formula, case, method, remark, nuclear quadrupole coupling constant C_Q of ¹⁷O [MHz]
a-InGaZnO₄ model prepared by cooling at 3 K/ps, "O atom (bonded to 2 In and 2 Zn; 2.94 Å from the defect) at interstitial H (charge -1; as a hydroxyl; nearest metals Ga at 2.4 Å, Zn at 2.5 Å, Zn at 2.6 Å, In at 2.7 Å and In at 2.8 Å)", HSE06 on r2SCAN geometries, "such values missed their lab check; a learned potential made the glass; metals trap two of the electrons, and in HSE06 such forms are almost never as stable as charge +1; includes a lasting rearrangement of the glass", -1.63
amorphous In₂O₃, "O atom (bonded to 3 In at 2.05 to 2.14 Å), non-defective cell, melt-quench realization 3", HSE06 on r2SCAN geometries, such values missed their lab check; a learned potential made the glass, 3.60
amorphous indium zinc oxide with an atomic In:Zn ratio of 1:2, "O atom (bonded to 3 Zn at 1.85 to 1.94 Å), non-defective cell, melt-quench realization 2", LAK on r2SCAN geometries, such values missed their lab check; a learned potential made the glass, 4.40